Computed values

## FeCoPt4Ni4 (space group P4mm)
PET-OMat-S (machine-learned potential) results
volume: 13.0 Å³/atom